With r²SCAN, we obtain for one incorporated water molecule, molecular or as an OH pair, in amorphous Ga-Zn-O with atomic ratio Ga:Zn = 1:2 (mean of void-adjacent sites) (remark: a learned potential made the glass; not checked against measurements, and a related check on crystals missed) an energy as two hydroxyls less that as the whole molecule of -0.42 eV.

Calculations on one incorporated water molecule, molecular or as an OH pair, in amorphous Ga-Zn-O with atomic ratio Ga:Zn = 2:1 (mean of void-adjacent sites) with r²SCAN (remark: a learned potential made the glass; not checked against measurements, and a related check on crystals missed) yield an energy as two hydroxyls less that as the whole molecule of -0.21 eV.

With r²SCAN, we obtain for one excess H2O in molecular or dissociated (2 OH) form in a-InGaZnO (In/Ga/Zn = 1/4/1) (mean of void-adjacent sites) (remark: a learned potential made the glass; not checked against measurements, and a related check on crystals missed) an energy as two hydroxyls less that as the whole molecule of -0.27 eV.

Calculations on one incorporated water molecule, molecular or as an OH pair, in amorphous In-Ga-O with atomic ratio In:Ga = 2:1 (mean of void-adjacent sites) with r²SCAN (remark: a learned potential made the glass; not checked against measurements, and a related check on crystals missed) yield an energy as two hydroxyls less that as the whole molecule of -0.58 eV.